With DFT-PBEsol, we obtain for MnFeGa$_{2}$ in P4/mmm an a-axis length of 3.708 angstrom, a unit cell dimension c of 3.630 angstrom, a crystallographic density D$_{x}$ of 8.325 g/cm³, an average nearest-neighbor distance of 2.595 angstrom and a mean nearest-neighbour (NN) distance of gallium for a coordination number of 12 of 2.604 angstrom.

With PET-OMat-S (machine-learned potential), we obtain for Sn5GeSi3C in Cm (-4.5% biaxial strain in the (001) plane, other dimensions held) (remark: without LO-TO splitting) a highest phonon wavenumber at q = 0 (without LO–TO splitting) of 564 cm^-1.

Calculations on BaY2O3 in C2/m with DFT (r2SCAN) yield a theoretical bandgap energy of 0.00 eV.

With HISS, we obtain for CrB-type scandium monosilicide (ε_[010] = -2%, uniaxial) a theoretical bandgap energy of 0.00 eV. In the lab, unstrained ScSi (Cmcm) shows a band gap of 0 eV (metallic, no gap).

Calculations on Mg$_{2}$Y$_{6}$Ga$_{3}$Si in I4mm (-0.8% isotropic strain within the (001) plane) with DFT (r2SCAN) (remark: without LO-TO splitting) yield a highest phonon wavenumber at q = 0 (without LO–TO splitting) of 242 cm^-1.

Calculations on RbIrS$_{2}$ in R-3m with DFT (r2SCAN) yield a minimum optical phonon frequency ω$_{min}$ at the Γ point (imaginary modes negative) of 78.43 cm^-1, a κ$_{l}$,avg (300 K) of 11.42 W/(m K), a κ$_{L}$ (⊥ c, 300 K) of 15.17 W/(m K), a c-axis κ$_{lat}$ at 300 K of 3.913 W/(m K) and an average lattice thermal conductivity of the isotopically pure crystal at 300 K of 11.71 W/(m K).

Calculations on Mg4O3F2 in C2/m with DFT-PBEsol yield an electron band mass of 0.40 mₑ.

Calculations on Zn$_{2}$Si in Fm-3m with HSE12s yield an average DOS within approximately ±0.2 eV of the Fermi level of 0.167 states/eV per atom, an average electron speed at the Fermi level of 10.20 10⁵ m/s, a G$_{Hill}$ of 35.17 GPa, a Young's modulus (Voigt–Reuss–Hill average) of 91.21 GPa, a second-order elastic constant C$_{11}$ of 109.5 GPa and a second-order elastic constant C$_{12}$ of 57.47 GPa.